intermetallic YRh2Zn2 [P4/mbm, #127]
functional: DFT-r2SCAN
interband part of Im ε(ω) at a photon energy of 0.5 eV: 25
interband part of Im ε(ω) at a photon energy of 0.75 eV: 17
interband part of Im ε(ω) at a photon energy of 1 eV: 27
interband part of Im ε(ω) at a photon energy of 1.25 eV: 36
interband part of Im ε(ω) at a photon energy of 1.5 eV: 25
interband part of Im ε(ω) at a photon energy of 2 eV: 18

Zn4P6ON12 [I-43m, #217]
functional: r²SCAN shifted to the HSE06 gap
direct-transition absorption onset at α = 10 × 10⁴ cm⁻¹: 5.65 eV
α_direct at λ = 589 nm: 0.00 per μm
ideal solar conversion efficiency of a 0.5 micron thick PV cell without phonon-assisted absorption: 0.0 %